First-principles data

BaCu4P2 (space group R-3m), (10-11) surface, 6.9 Å film; HSE06 (remark: doubtful: it includes the strain energy of another functional's geometry); surface energy per unit area: 0.76 J m-2
Sr<sub>2</sub>Ag (010) (space group C2/m, #12), 8.6 Å film; rev-vdW-DF2 (remark: doubtful: it includes the strain energy of another functional's geometry); surface energy per unit area: 0.56 J m-2
LaNb2Al4 (space group I4/mmm), (100) surface, 7.0 Å film; r2SCAN+SOC; surface energy per unit area: 1.62 J m-2
CoNiCu<sub>2</sub> (11-20) (space group P-6m2, #187), 7.4 Å film; HISS (remark: doubtful: it includes the strain energy of another functional's geometry); surface energy per unit area: 0.80 J m-2
LaAgInGa (110) (space group F-43m, #216), 10.0 Å film; r²SCAN; surface energy per unit area: 0.72 J m-2
Cd<sub>3</sub>SSe<sub>2</sub> (010) (space group Cc, #9), 12.7 Å film; OFR2 (remark: doubtful: it includes the strain energy of another functional's geometry); surface energy per unit area: 0.41 J m-2
CuCN2 (space group Cmcm), (100) surface, 4.5 Å film; MS0 (remark: doubtful: it includes the strain energy of another functional's geometry); surface energy per unit area: 0.55 J m-2
Y<sub>3</sub>PtZn<sub>2</sub> (11-20) (space group P-3m1, #164), 9.8 Å film; HSE06 (remark: doubtful: it includes the strain energy of another functional's geometry); surface energy per unit area: 1.07 J m-2
Ni7Ge2Si (space group I4/mmm), (100) surface, 3.6 Å film; r2SCAN+rVV10 (remark: doubtful: it includes the strain energy of another functional's geometry); surface energy per unit area: 2.11 J m-2
Sc<sub>3</sub>Se<sub>2</sub>S (100) (space group Immm, #71), 7.5 Å film; N12 (remark: doubtful: it includes the strain energy of another functional's geometry); surface energy per unit area: 0.88 J m-2
Cu<sub>2</sub>O<sub>3</sub> (010) (space group Fdd2, #43), 14.9 Å film; SevenNet-l3i5 (machine-learned potential); surface energy per unit area: 1.00 J m-2
SrRuSb<sub>2</sub> (100) (space group P4/nmm, #129), 8.7 Å film; r²SCAN; surface energy per unit area: 0.88 J m-2